Relaxed structures from a DFT study of Au on Ga's site in Ga3AlAs4 (P-43m)

They can include metastable forms and reference structures, such as a clean host or a free molecule. Learned potentials proposed many of the starting structures, and made any amorphous part.

A periodic cell (Al12As48AuGa35, charge +1, atomic moments summing to 1.8 μB), relaxed in r2SCAN:
96
Lattice="5.6712 11.3425 5.6712 5.6712 5.6712 -11.3425 -5.6712 11.3425 -5.6712" pbc="T T T"
Ga 0.003 14.174 -14.173
As 1.422 15.599 -12.761
As 4.257 12.746 -12.749
Ga 2.841 14.18 -11.338
Al 0.002 17.012 -11.343
Ga 2.838 19.846 -11.339
As 4.226 9.942 -9.935
As 1.415 12.758 -9.928
As 7.086 12.759 -9.92
As -1.427 15.595 -9.924
As 4.255 15.603 -9.923
As 1.412 18.435 -9.932
As 4.259 21.271 -9.924
As 7.084 24.098 -9.925
Au 5.68 8.48 -8.492
Ga 2.825 11.353 -8.484
Ga 0.003 14.186 -8.506
Ga 5.675 14.183 -8.505
Ga 2.834 17.018 -8.508
Ga 0.001 19.846 -8.504
Ga 5.671 19.845 -8.508
Ga 2.833 22.681 -8.51
As 1.408 9.919 -7.091
As 7.123 9.965 -7.072
As -1.403 12.748 -7.097
As 4.268 12.756 -7.089
As 1.424 15.598 -7.089
As 7.091 15.602 -7.087
As 4.257 18.43 -7.089
As 1.416 21.27 -7.093
As 7.083 21.271 -7.091
As 4.256 24.096 -7.09
As 4.19 7.06 -7.05
Al 0.002 11.338 -5.662
Al 5.662 11.339 -5.663
Ga -2.81 14.19 -5.689
Ga 2.836 14.168 -5.676
Ga 8.505 14.176 -5.673
Al 0.005 17.007 -5.67
Al 5.665 17.008 -5.674
Ga 2.833 19.846 -5.678
Ga 8.498 19.837 -5.677
Al 5.667 22.678 -5.668
Ga 2.834 25.512 -5.672
Ga 2.813 8.516 -5.65
As -1.415 9.913 -4.253
As 4.254 9.921 -4.251
As -4.21 12.735 -4.311
As 1.419 12.757 -4.256
As 7.084 12.763 -4.254
As 4.246 15.597 -4.26
As 1.421 18.428 -4.262
As 7.082 18.429 -4.258
As 4.246 21.265 -4.257
As 1.402 7.074 -4.242
As -1.41 15.595 -4.249
As 9.925 15.591 -4.249
Ga 2.842 5.674 -2.826
Ga 0.005 8.508 -2.821
Ga -2.827 11.346 -2.832
Ga 2.837 11.34 -2.834
Ga 0.008 14.175 -2.832
Ga 5.651 14.17 -2.838
Ga -2.816 17.028 -2.846
Ga 2.834 17.012 -2.835
Ga 8.488 16.998 -2.844
Ga 0.007 19.848 -2.848
Ga 5.663 19.845 -2.841
Ga 2.836 22.686 -2.84
As 1.417 4.245 -1.423
As 4.261 7.086 -1.408
As 1.422 9.928 -1.41
As -1.414 12.765 -1.413
As 4.251 12.751 -1.41
As 1.421 15.596 -1.419
As 7.075 15.581 -1.418
As -1.403 18.44 -1.413
As 4.255 18.427 -1.419
As 1.423 21.262 -1.424
Al 0.024 5.665 0.003
Ga 2.839 8.501 0.003
Al 0.002 11.341 0.002
Al 5.672 11.334 -0.001
Ga 2.836 14.176 0.001
Al 0.004 17.005 -0.004
Al 5.666 17.007 -0.001
Ga 2.836 19.84 0
As 4.25 9.927 1.417
As 1.416 12.76 1.413
As 7.081 12.756 1.413
As 4.252 15.596 1.416
Ga 2.834 11.344 2.833
Ga 5.668 14.173 2.832
Ga 2.837 17.009 2.835
As 4.255 12.76 4.257
Al 5.663 11.33 5.663

A periodic cell (Al6As24AuGa17, charge -1, atomic moments summing to 0.6 μB), relaxed in r2SCAN:
48
Lattice="-5.6712 -5.6712 5.6712 -5.6712 5.6712 5.6712 -5.6712 0 -11.3425" pbc="T T T"
As -7.085 -1.41 -9.909
Ga -8.55 -0.061 -8.457
As -7.144 1.353 -7.109
As -9.926 4.252 -7.086
As -9.972 -1.462 -7.036
Al -5.688 -0.003 -5.7
Ga -8.491 2.795 -5.711
Ga -8.508 -2.879 -5.633
Al -11.353 0.005 -5.63
As -7.089 -1.411 -4.251
As -9.917 1.437 -4.251
As -9.855 -4.32 -4.234
As -12.807 -1.34 -4.202
Au -11.329 -2.852 -2.834
Ga -5.68 -2.82 -2.833
Ga -2.831 0.017 -2.838
Ga -8.458 0.058 -2.834
Ga -11.33 2.836 -2.832
As -9.868 -1.335 -1.456
As -4.25 -1.405 -1.42
As -12.748 1.439 -1.419
As -7.038 1.464 -1.416
As -9.907 4.264 -1.432
Ga -8.512 -2.811 -0.054
Al -16.98 0.001 0.033
Al -11.311 0.013 -0.034
Al -5.665 0.011 0.006
Ga -8.505 2.852 -0.003
As -9.902 -4.258 1.379
As -12.694 -1.461 1.365
As -7.101 -1.406 1.416
As -9.924 1.438 1.427
As -4.245 1.397 1.434
As -7.077 4.263 1.425
Ga -11.279 -2.831 2.816
Ga -14.117 -0.061 2.784
Ga -8.498 0.026 2.84
Ga -5.651 2.84 2.832
Ga -5.716 -2.83 2.859
As -12.753 1.402 4.236
As -7.097 -4.257 4.29
As -9.897 -1.403 4.266
As -7.075 1.437 4.261
Ga -8.487 -2.813 5.728
Al -11.339 0.014 5.671
Ga -8.498 2.855 5.68
As -9.959 1.462 7.094
Ga -8.546 0.054 8.521

A periodic cell (Al6As24AuGa17, charge +1, net moment 3 μB), relaxed in HSE06:
48
Lattice="-5.6712 -5.6712 5.6712 -5.6712 5.6712 5.6712 -5.6712 0 -11.3425" pbc="T T T"
As -7.149 1.366 -7.044
Ga -8.484 -2.821 -5.685
Al -11.322 0.013 -5.681
Al -5.638 -0.007 -5.663
Ga -8.528 2.848 -5.657
As -9.869 -4.297 -4.29
As -7.082 -1.416 -4.255
As -9.93 1.415 -4.242
Ga -8.48 0.017 -2.853
Au -11.344 -2.836 -2.829
Ga -2.833 -0.007 -2.837
Ga -11.34 2.844 -2.834
As -9.866 -1.38 -1.369
As -4.25 -1.413 -1.416
As -12.753 1.418 -1.425
As -7.077 1.425 -1.418
As -9.916 4.25 -1.416
Ga -8.474 -2.861 0.019
Al -11.361 0.014 0.012
Al -5.672 -0.003 -0.005
Al -0.033 -0.005 -0.006
Ga -8.496 2.836 -0.001
As -9.914 -4.252 1.421
As -12.752 -1.427 1.415
As -7.084 -1.406 1.423
As -9.914 1.421 1.415
As -4.267 1.417 1.418
As -7.087 4.256 1.418
Ga -11.327 -2.837 2.834
Ga -5.676 -2.838 2.833
Ga -8.503 0.005 2.835
Ga -2.854 -0.019 2.811
Ga -11.33 2.837 2.836
Ga -5.677 2.839 2.833
Ga -14.155 -0.017 2.861
As -7.092 -4.251 4.247
As -9.925 -1.404 4.247
As -4.261 -1.427 4.259
As -12.739 1.417 4.254
As -7.09 1.421 4.255
As -4.258 4.257 4.259
Ga -8.533 -2.861 5.648
Al -11.339 -0.004 5.677
Ga -8.51 2.835 5.668
As -7.144 -1.382 7.043
As -9.929 1.425 7.084
As -7.093 4.248 7.089
Ga -8.528 0.017 8.524

A periodic cell (Al6As24AuGa17), relaxed in HSE06:
48
Lattice="-5.6712 -5.6712 5.6712 -5.6712 5.6712 5.6712 -5.6712 0 -11.3425" pbc="T T T"
As -7.07 -1.36 -9.901
Ga -8.498 0.082 -8.499
As -9.87 -1.409 -7.091
As -7.189 1.527 -6.991
Ga -8.383 -2.835 -5.76
Al -11.343 -5.595 -5.658
Al -11.351 -0.071 -5.66
Al -5.665 0.075 -5.683
Ga -8.625 2.843 -5.587
As -9.82 -4.144 -4.349
As -7.049 -1.405 -4.28
As -9.979 1.358 -4.204
Ga -5.715 2.826 -2.862
Au -11.34 -2.845 -2.835
Ga -14.162 -0.074 -2.847
Ga -8.521 -0.076 -2.828
Ga -2.832 -0.024 -2.835
Ga -11.339 2.851 -2.836
As -12.699 1.358 -1.471
As -4.243 -1.425 -1.4
As -7.115 1.397 -1.433
As -9.936 4.311 -1.44
As -9.828 -1.524 -1.313
Al -11.329 -0.069 -0.01
Al -5.681 -0.002 0
Ga -8.524 2.852 -0.035
Ga -8.409 -2.86 0.099
As -9.908 -4.251 1.441
As -12.809 -1.409 1.422
As -9.921 1.406 1.388
As -4.282 1.43 1.402
As -7.096 4.244 1.403
As -7.037 -1.409 1.471
Ga -8.506 0.01 2.836
Ga -14.179 0.082 2.828
Ga -11.317 2.836 2.83
Ga -5.694 2.834 2.845
Ga -5.623 -2.842 2.859
As -7.098 -4.248 4.231
As -9.975 -1.41 4.202
As -12.728 1.43 4.271
As -7.09 1.405 4.285
As -4.293 4.267 4.278
Ga -8.6 -2.861 5.572
Al -11.33 -0.002 5.674
Ga -8.485 2.854 5.705
As -7.186 -1.525 6.99
As -9.895 1.399 7.102

A periodic cell (Al6As24AuGa17, charge -1, net moment 1 μB), relaxed in HSE06:
48
Lattice="-5.6712 -5.6712 5.6712 -5.6712 5.6712 5.6712 -5.6712 0 -11.3425" pbc="T T T"
As -7.068 -1.381 -9.908
Ga -8.496 0.035 -8.474
As -9.896 -1.419 -7.069
As -9.931 4.254 -7.08
As -7.148 1.451 -7.016
Al -11.312 -5.635 -5.662
Ga -8.436 -2.863 -5.708
Al -5.682 0.035 -5.669
Ga -8.562 2.811 -5.629
As -9.847 -4.22 -4.314
As -7.065 -1.42 -4.255
As -9.95 1.382 -4.212
Au -11.334 -2.84 -2.834
Ga -5.659 -2.826 -2.82
Ga -8.507 -0.045 -2.805
Ga -2.821 0 -2.83
Ga -11.332 2.841 -2.831
As -12.715 1.384 -1.452
As -7.075 -4.247 -1.405
As -4.242 -1.408 -1.399
As -7.084 1.423 -1.422
As -9.926 4.291 -1.425
As -9.852 -1.454 -1.336
Al -11.313 -0.032 -0.005
Al -5.668 0.012 0.012
Ga -8.511 2.853 -0.017
Ga -8.451 -2.827 0.057
As -9.908 -4.253 1.431
As -12.773 -1.422 1.408
As -9.922 1.43 1.416
As -4.247 1.425 1.412
As -7.08 4.259 1.41
As -7.051 -1.404 1.461
Ga -11.355 -2.83 2.813
Ga -14.171 0.035 2.808
Ga -8.499 0.022 2.841
Ga -5.663 2.843 2.831
Ga -5.643 -2.826 2.865
As -9.949 -1.404 4.22
As -7.084 -4.248 4.256
As -7.074 1.431 4.265
Ga -8.544 -2.82 5.624
Al -11.33 0.013 5.67
Al -5.687 -0.033 5.688
Ga -8.486 2.855 5.696
As -7.15 -1.45 7.025
As -9.916 1.427 7.101
Ga -8.493 -0.036 8.483

A periodic cell (Al6As24AuGa17, charge -2), relaxed in HSE06:
48
Lattice="-5.6712 -5.6712 5.6712 -5.6712 5.6712 5.6712 -5.6712 0 -11.3425" pbc="T T T"
As -7.075 -1.394 -9.926
Ga -8.502 -0.002 -8.455
As -9.928 -1.431 -7.061
As -7.1 1.386 -7.068
Ga -8.499 -2.888 -5.66
Al -5.711 -0.004 -5.67
Ga -8.499 2.786 -5.701
As -9.892 -4.292 -4.292
As -7.095 -1.426 -4.235
As -9.926 1.418 -4.249
Au -11.33 -2.838 -2.854
Ga -5.678 -2.819 -2.818
Ga -8.507 0.007 -2.799
Ga -2.828 0.021 -2.843
Ga -11.331 2.833 -2.847
As -7.102 -4.246 -1.427
As -9.895 -1.375 -1.395
As -4.249 -1.394 -1.413
As -12.739 1.42 -1.444
As -7.056 1.453 -1.425
As -9.923 4.277 -1.431
Ga -8.51 -2.779 -0.017
Al -16.958 -0.008 -0.016
Al -11.301 0.013 -0.018
Al -5.658 0.031 0.009
Ga -8.506 2.858 -0.019
As -9.914 -4.25 1.395
As -12.738 -1.431 1.374
As -7.07 -1.398 1.43
As -4.216 1.427 1.405
As -9.926 1.457 1.426
As -7.078 4.278 1.398
Ga -11.328 -2.817 2.799
Ga -14.165 -0.007 2.77
Ga -8.498 0.033 2.826
Ga -5.648 2.848 2.795
Ga -5.671 -2.814 2.855
As -9.929 -1.396 4.224
As -7.071 1.459 4.227
As -7.079 -4.253 4.258
Al -11.339 0.03 5.649
Ga -8.482 -2.777 5.662
Al -5.696 0.014 5.67
Ga -8.491 2.858 5.674
As -7.101 -1.373 7.046
As -9.941 1.453 7.083
Ga -8.49 0.005 8.451
As -9.904 -1.428 9.886

A periodic cell (Al6As24AuGa17, charge +2, net moment 2 μB), relaxed in HSE06:
48
Lattice="-5.6712 -5.6712 5.6712 -5.6712 5.6712 5.6712 -5.6712 0 -11.3425" pbc="T T T"
As -7.084 -1.405 -9.918
As -9.905 -1.403 -7.1
As -7.181 1.458 -7.011
Ga -8.425 -2.784 -5.74
Al -11.317 -0.021 -5.675
Al -5.612 0.04 -5.681
Ga -8.584 2.889 -5.605
As -9.834 -4.21 -4.321
As -7.054 -1.396 -4.281
As -9.951 1.39 -4.227
Ga -8.485 -0.017 -2.872
Au -11.341 -2.824 -2.832
Ga -14.198 -0.013 -2.804
Ga -2.831 -0.025 -2.836
Ga -5.687 2.825 -2.835
Ga -11.341 2.852 -2.835
As -4.242 -1.424 -1.41
As -12.731 1.393 -1.443
As -7.105 1.402 -1.419
As -9.923 4.266 -1.425
As -9.84 -1.454 -1.336
Al -11.367 -0.016 0.007
Al -5.677 -0.014 -0.014
Ga -8.509 2.834 -0.009
Ga -8.427 -2.901 0.066
As -9.913 -4.248 1.443
As -12.777 -1.404 1.434
As -7.066 -1.407 1.434
As -9.913 1.398 1.4
As -4.294 1.419 1.414
As -7.091 4.243 1.413
Ga -5.648 -2.843 2.829
Ga -8.506 -0.008 2.835
Ga -2.835 0.031 2.789
Ga -11.312 2.837 2.825
Ga -5.695 2.834 2.848
Ga -14.168 0.031 2.88
As -7.092 -4.245 4.229
As -9.947 -1.409 4.236
As -12.714 1.421 4.256
As -7.093 1.394 4.271
As -4.287 4.276 4.279
Ga -8.579 -2.9 5.602
Al -5.722 -5.63 5.68
Al -11.334 -0.013 5.686
Ga -8.498 2.833 5.677
As -7.181 -1.455 7.019
As -9.907 1.406 7.087

A periodic cell (Al6As24AuGa17, charge +4), relaxed in HSE06:
48
Lattice="-5.6712 -5.6712 5.6712 -5.6712 5.6712 5.6712 -5.6712 0 -11.3425" pbc="T T T"
As -7.189 1.398 -7.058
Ga -8.464 -2.769 -5.729
Al -11.307 -0.002 -5.698
Al -5.595 0.019 -5.685
Ga -8.569 2.894 -5.635
As -9.863 -4.253 -4.288
As -7.07 -1.402 -4.288
As -9.948 1.399 -4.253
As -4.254 1.423 -4.233
Ga -8.465 0.021 -2.907
Au -11.356 -2.818 -2.833
Ga -2.843 -0.035 -2.847
Ga -11.352 2.842 -2.843
Ga -5.679 2.814 -2.824
As -9.846 -1.421 -1.379
As -4.254 -1.428 -1.433
As -12.762 1.404 -1.432
As -7.106 1.406 -1.414
As -9.931 4.236 -1.422
Ga -8.449 -2.932 0.039
Al -11.402 -0.002 0.008
Al -5.684 -0.032 -0.031
Al -0.1 0.018 -0.003
Ga -8.508 2.818 -0.001
As -12.773 -1.422 1.428
As -7.094 -1.407 1.404
As -9.908 1.385 1.394
As -4.314 1.418 1.411
As -7.101 4.238 1.417
Ga -2.868 -0.015 2.744
Ga -5.676 -2.86 2.797
Ga -8.515 -0.03 2.825
Ga -11.322 2.821 2.804
Ga -5.714 2.823 2.847
Ga -14.169 -0.015 2.907
As -7.103 -4.244 4.215
As -9.942 -1.407 4.244
As -4.268 -1.424 4.231
As -12.718 1.415 4.239
As -7.118 1.385 4.26
As -4.296 4.269 4.276
Ga -8.58 -2.927 5.607
Ga -8.525 2.813 5.65
Al -11.354 -0.035 5.682
As -7.186 -1.425 7.035
As -9.927 1.4 7.06
As -7.106 4.234 7.079
Ga -8.564 0.014 8.558

A periodic cell (Al6As24AuGa17, charge +3, net moment 1 μB), relaxed in HSE06:
48
Lattice="-5.6712 -5.6712 5.6712 -5.6712 5.6712 5.6712 -5.6712 0 -11.3425" pbc="T T T"
As -7.218 1.448 -7.024
Ga -8.436 -2.784 -5.761
Al -11.307 -0.022 -5.683
Al -5.622 0.031 -5.693
Ga -8.596 2.889 -5.605
As -9.822 -4.219 -4.328
As -7.069 -1.405 -4.296
As -9.963 1.399 -4.237
As -4.257 1.413 -4.236
Ga -8.484 -0.006 -2.904
Au -11.351 -2.895 -2.843
Ga -2.844 -0.036 -2.845
Ga -11.352 2.849 -2.845
Ga -5.682 2.812 -2.828
As -12.744 1.401 -1.453
As -9.869 -1.425 -1.383
As -4.259 -1.433 -1.428
As -7.117 1.397 -1.425
As -9.936 4.257 -1.429
Ga -8.467 -2.927 0.028
Al -11.4 -0.016 -0.001
Al -5.688 -0.026 -0.028
Al -0.067 0.028 0.002
Ga -8.517 2.825 -0.014
As -12.775 -1.421 1.433
As -7.102 -1.412 1.402
As -1.427 -1.414 1.411
As -9.92 1.388 1.389
As -4.309 1.407 1.406
As -7.099 4.233 1.415
Ga -5.677 -2.856 2.806
Ga -8.518 -0.02 2.827
Ga -2.858 0.004 2.771
Ga -11.331 2.827 2.808
Ga -5.702 2.823 2.844
Ga -14.17 0 2.882
As -7.1 -4.254 4.22
As -9.938 -1.413 4.248
As -4.259 -1.42 4.227
As -12.724 1.41 4.243
As -7.109 1.384 4.269
As -4.297 4.266 4.277
Ga -8.567 -2.925 5.619
Al -11.351 -0.026 5.681
Ga -8.516 2.824 5.664
As -7.176 -1.43 7.049
As -9.922 1.401 7.073
Ga -8.553 -0.003 8.551

A periodic cell (Al6As24AuGa17, net moment 2 μB), relaxed in HSE06:
48
Lattice="-5.6712 -5.6712 5.6712 -5.6712 5.6712 5.6712 -5.6712 0 -11.3425" pbc="T T T"
As -7.08 -1.386 -9.912
Ga -8.517 0.013 -8.489
As -7.195 1.433 -7.003
Al -11.332 -5.644 -5.666
Ga -8.444 -2.837 -5.726
Al -11.328 -0.016 -5.658
Al -5.678 0.028 -5.677
Ga -8.566 2.837 -5.618
As -9.81 -4.246 -4.339
As -7.074 -1.418 -4.266
As -9.951 1.41 -4.221
Ga -8.493 -0.009 -2.851
Au -11.335 -2.982 -2.843
Ga -5.667 -2.832 -2.836
Ga -2.831 -0.005 -2.835
Ga -11.341 2.849 -2.836
As -9.893 -1.409 -1.404
As -4.25 -1.418 -1.413
As -12.729 1.411 -1.45
As -7.09 1.423 -1.426
As -9.931 4.284 -1.429
Ga -8.489 -2.849 0.001
Al -11.354 -0.014 -0.008
Al -5.675 0.003 -0.005
Ga -8.515 2.849 -0.017
As -9.913 -4.255 1.417
As -12.754 -1.431 1.419
As -7.09 -1.407 1.42
As -9.925 1.417 1.404
As -4.264 1.412 1.416
As -7.086 4.25 1.416
Ga -11.329 -2.839 2.829
Ga -5.679 -2.835 2.841
Ga -14.16 0.009 2.82
Ga -8.506 0.014 2.836
Ga -5.669 2.835 2.836
As -7.093 -4.252 4.255
As -9.924 -1.408 4.252
As -4.255 -1.428 4.256
As -12.744 1.413 4.254
As -7.083 1.415 4.269
As -4.267 4.253 4.265
Ga -8.52 -2.847 5.667
Al -11.337 0.004 5.678
Ga -8.494 2.85 5.687
As -7.124 -1.409 7.082
As -9.922 1.426 7.096
Ga -8.52 -0.004 8.52

A periodic cell (Al6As24AuGa17, charge +1, net moment 1 μB), relaxed in HSE06 with forces of up to 0.10 eV/Å left:
48
Lattice="-5.6712 -5.6712 5.6712 -5.6712 5.6712 5.6712 -5.6712 0 -11.3425" pbc="T T T"
As -7.064 -1.362 -9.899
Ga -8.496 0.067 -8.507
As -9.886 -1.405 -7.1
As -9.951 4.274 -7.055
As -7.213 1.519 -6.964
Ga -8.377 -2.805 -5.777
Al -11.348 -5.601 -5.659
Al -11.316 -0.042 -5.658
Al -5.651 0.07 -5.673
Ga -8.616 2.874 -5.562
As -9.78 -4.157 -4.367
As -7.05 -1.402 -4.278
As -9.967 1.388 -4.202
Ga -8.501 -0.043 -2.854
Au -11.331 -2.987 -2.836
Ga -14.17 -0.041 -2.814
Ga -2.824 -0.02 -2.831
Ga -5.69 2.832 -2.832
Ga -11.332 2.861 -2.83
As -12.699 1.385 -1.465
As -9.865 -1.476 -1.362
As -4.239 -1.423 -1.404
As -7.111 1.404 -1.422
As -9.931 4.313 -1.433
Al -11.352 -0.038 -0.002
Al -5.673 -0.002 -0.004
Ga -8.516 2.857 -0.024
Ga -8.445 -2.878 0.061
As -12.781 -1.402 1.44
As -7.065 -1.406 1.439
As -9.909 1.406 1.393
As -4.28 1.426 1.414
As -7.084 4.245 1.415
As -9.908 -4.245 1.45
Ga -5.636 -2.838 2.838
Ga -8.498 0.008 2.841
Ga -14.161 0.068 2.848
Ga -11.314 2.84 2.829
Ga -5.681 2.84 2.854
As -7.085 -4.242 4.233
As -9.934 -1.41 4.242
As -12.717 1.431 4.271
As -7.084 1.405 4.29
Ga -8.555 -2.882 5.62
Al -11.325 -0.003 5.685
Ga -8.481 2.856 5.702
As -7.139 -1.478 7.047
As -9.889 1.406 7.101

A periodic cell (Al6As24AuGa17, charge +1, net moment 3 μB), relaxed in DD-RSH-CAM:
48
Lattice="-5.6712 -5.6712 5.6712 -5.6712 5.6712 5.6712 -5.6712 0 -11.3425" pbc="T T T"
As -7.145 1.362 -7.04
Ga -8.484 -2.822 -5.686
Al -11.322 0.015 -5.681
Al -5.638 -0.005 -5.663
Ga -8.528 2.847 -5.657
As -9.873 -4.301 -4.294
As -7.077 -1.412 -4.26
As -9.933 1.411 -4.245
Ga -8.48 0.016 -2.853
Au -11.344 -2.836 -2.83
Ga -2.833 -0.008 -2.837
Ga -11.34 2.845 -2.835
As -9.871 -1.375 -1.364
As -4.255 -1.408 -1.411
As -12.749 1.414 -1.422
As -7.073 1.421 -1.414
As -9.921 4.255 -1.411
Ga -8.474 -2.862 0.018
Al -11.361 0.015 0.012
Al -5.672 -0.002 -0.004
Al -0.033 -0.004 -0.005
Ga -8.496 2.835 -0.002
As -9.918 -4.256 1.418
As -12.747 -1.423 1.41
As -7.08 -1.402 1.419
As -9.917 1.417 1.411
As -4.271 1.413 1.414
As -7.082 4.26 1.413
Ga -11.327 -2.837 2.833
Ga -5.676 -2.838 2.833
Ga -8.503 0.004 2.835
Ga -2.854 -0.02 2.811
Ga -11.33 2.837 2.836
Ga -5.677 2.839 2.832
Ga -14.155 -0.018 2.86
As -7.088 -4.255 4.25
As -9.93 -1.4 4.252
As -4.265 -1.422 4.265
As -12.735 1.413 4.257
As -7.086 1.417 4.258
As -4.263 4.262 4.264
Ga -8.533 -2.861 5.647
Al -11.34 -0.003 5.678
Ga -8.51 2.835 5.667
As -7.14 -1.378 7.038
As -9.933 1.42 7.081
As -7.089 4.252 7.084
Ga -8.528 0.016 8.524

A periodic cell (Al6As24AuGa17), relaxed in DD-RSH-CAM:
48
Lattice="-5.6712 -5.6712 5.6712 -5.6712 5.6712 5.6712 -5.6712 0 -11.3425" pbc="T T T"
As -7.068 -1.359 -9.907
Ga -8.486 0.088 -8.498
As -9.873 -1.394 -7.09
As -7.187 1.542 -6.982
Ga -8.377 -2.823 -5.769
Al -11.355 -0.076 -5.654
Al -5.666 0.082 -5.693
Al -11.342 -5.587 -5.649
Ga -8.632 2.853 -5.577
As -9.821 -4.131 -4.358
As -7.04 -1.395 -4.288
As -9.984 1.348 -4.202
As -4.246 1.417 -4.231
Ga -14.159 -0.082 -2.85
Ga -5.722 2.83 -2.864
Au -11.339 -2.844 -2.835
Ga -8.523 -0.087 -2.828
Ga -2.833 -0.024 -2.836
Ga -11.341 2.85 -2.836
As -12.696 1.348 -1.471
As -4.246 -1.424 -1.395
As -7.116 1.391 -1.433
As -9.941 4.311 -1.436
As -9.834 -1.534 -1.31
Al -11.327 -0.073 -0.014
Al -5.684 -0.003 -0.003
Ga -8.526 2.85 -0.034
Ga -8.407 -2.87 0.099
As -12.809 -1.394 1.421
As -9.928 1.401 1.386
As -4.287 1.419 1.402
As -7.09 4.244 1.399
As -7.035 -1.408 1.468
Ga -8.507 0.009 2.836
Ga -14.192 0.088 2.828
Ga -11.318 2.839 2.827
Ga -5.689 2.836 2.846
Ga -5.618 -2.838 2.862
As -7.091 -4.253 4.232
As -9.979 -1.41 4.205
As -12.721 1.421 4.27
As -7.08 1.398 4.285
As -4.299 4.279 4.285
Ga -8.602 -2.87 5.572
Al -11.327 -0.002 5.677
Ga -8.482 2.849 5.703
As -7.179 -1.537 6.987
As -9.895 1.395 7.104

A periodic cell (Al6As24AuGa17, charge -1, net moment 1 μB), relaxed in DD-RSH-CAM:
48
Lattice="-5.6712 -5.6712 5.6712 -5.6712 5.6712 5.6712 -5.6712 0 -11.3425" pbc="T T T"
As -7.063 -1.377 -9.913
Ga -8.496 0.034 -8.474
As -9.9 -1.415 -7.063
As -9.936 4.258 -7.075
As -7.143 1.447 -7.013
Al -11.312 -5.633 -5.661
Ga -8.436 -2.864 -5.709
Al -5.682 0.036 -5.668
Ga -8.562 2.811 -5.629
As -9.851 -4.224 -4.318
As -7.061 -1.416 -4.259
As -9.954 1.378 -4.216
Au -11.334 -2.84 -2.834
Ga -5.659 -2.826 -2.821
Ga -8.507 -0.046 -2.806
Ga -2.821 -0.001 -2.83
Ga -11.332 2.842 -2.832
As -4.246 -1.403 -1.394
As -12.71 1.38 -1.448
As -7.08 1.419 -1.419
As -9.93 4.295 -1.42
As -9.856 -1.45 -1.331
Al -11.314 -0.031 -0.004
Al -5.669 0.014 0.013
Ga -8.511 2.853 -0.017
Ga -8.451 -2.827 0.057
As -9.912 -4.257 1.427
As -12.768 -1.418 1.403
As -9.926 1.426 1.413
As -4.251 1.421 1.409
As -7.076 4.263 1.405
As -7.046 -1.4 1.456
Ga -11.355 -2.83 2.812
Ga -14.171 0.034 2.808
Ga -8.499 0.021 2.841
Ga -5.663 2.843 2.831
Ga -5.643 -2.826 2.865
As -9.954 -1.4 4.225
As -7.08 -4.252 4.259
As -12.742 1.421 4.27
As -7.069 1.427 4.268
Ga -8.544 -2.821 5.624
Al -11.33 0.014 5.67
Al -5.687 -0.031 5.689
Ga -8.486 2.854 5.695
As -7.145 -1.446 7.02
As -9.919 1.423 7.098
Ga -8.494 -0.037 8.482

A periodic cell (Al6As24AuGa17, charge -2), relaxed in DD-RSH-CAM:
48
Lattice="-5.6712 -5.6712 5.6712 -5.6712 5.6712 5.6712 -5.6712 0 -11.3425" pbc="T T T"
As -7.071 -1.39 -9.93
Ga -8.502 -0.003 -8.455
As -9.933 -1.426 -7.056
As -7.096 1.382 -7.065
Ga -8.499 -2.888 -5.661
Al -5.711 -0.003 -5.67
Ga -8.499 2.786 -5.701
As -9.896 -4.297 -4.295
As -9.93 1.414 -4.253
As -7.091 -1.422 -4.24
Au -11.33 -2.838 -2.854
Ga -5.678 -2.819 -2.819
Ga -8.507 0.006 -2.8
Ga -2.828 0.02 -2.844
Ga -11.331 2.834 -2.847
As -7.098 -4.25 -1.423
As -9.9 -1.37 -1.39
As -4.254 -1.389 -1.408
As -12.735 1.416 -1.44
As -7.052 1.449 -1.422
As -9.927 4.281 -1.425
Ga -8.51 -2.78 -0.018
Al -16.958 -0.007 -0.016
Al -11.302 0.014 -0.017
Al -5.659 0.032 0.01
Ga -8.506 2.858 -0.02
As -9.918 -4.254 1.391
As -12.733 -1.427 1.37
As -7.066 -1.394 1.425
As -4.22 1.423 1.402
As -9.93 1.453 1.423
As -7.073 4.282 1.393
Ga -11.328 -2.817 2.799
Ga -14.165 -0.008 2.77
Ga -8.498 0.031 2.826
Ga -5.648 2.848 2.795
Ga -5.671 -2.814 2.855
As -9.934 -1.392 4.229
As -7.067 1.455 4.23
As -7.074 -4.257 4.262
Al -11.339 0.031 5.649
Ga -8.482 -2.778 5.662
Al -5.696 0.015 5.67
Ga -8.491 2.857 5.674
As -7.097 -1.369 7.041
As -9.945 1.449 7.079
Ga -8.49 0.003 8.451
As -9.909 -1.423 9.891

A periodic cell (Al6As24AuGa17, charge +2, net moment 2 μB), relaxed in DD-RSH-CAM:
48
Lattice="-5.6712 -5.6712 5.6712 -5.6712 5.6712 5.6712 -5.6712 0 -11.3425" pbc="T T T"
As -7.082 -1.402 -9.92
As -9.907 -1.399 -7.099
As -7.177 1.453 -7.004
Ga -8.424 -2.785 -5.74
Al -11.317 -0.021 -5.675
Al -5.61 0.042 -5.681
Ga -8.585 2.889 -5.605
As -9.838 -4.213 -4.326
As -7.049 -1.393 -4.285
As -9.955 1.386 -4.229
Ga -8.489 -0.022 -2.872
Au -11.342 -2.823 -2.831
Ga -14.195 -0.017 -2.805
Ga -2.83 -0.025 -2.836
Ga -5.689 2.825 -2.834
Ga -11.341 2.852 -2.835
As -4.245 -1.422 -1.407
As -12.728 1.389 -1.442
As -7.104 1.397 -1.417
As -9.925 4.269 -1.424
As -9.843 -1.449 -1.328
Al -11.368 -0.017 0.008
Al -5.677 -0.015 -0.014
Ga -8.51 2.834 -0.011
Ga -8.427 -2.902 0.065
As -9.916 -4.25 1.442
As -12.775 -1.401 1.433
As -7.064 -1.404 1.431
As -9.914 1.395 1.396
As -4.298 1.416 1.411
As -7.089 4.244 1.41
Ga -5.646 -2.843 2.828
Ga -8.507 -0.009 2.835
Ga -2.833 0.034 2.79
Ga -11.311 2.837 2.824
Ga -5.695 2.834 2.849
Ga -14.171 0.034 2.879
As -7.088 -4.246 4.23
As -9.95 -1.406 4.239
As -12.709 1.417 4.259
As -7.091 1.392 4.274
As -4.292 4.28 4.284
Ga -8.579 -2.9 5.602
Al -5.723 -5.628 5.681
Al -11.334 -0.014 5.686
Ga -8.498 2.833 5.678
As -7.177 -1.45 7.011
As -9.908 1.402 7.085
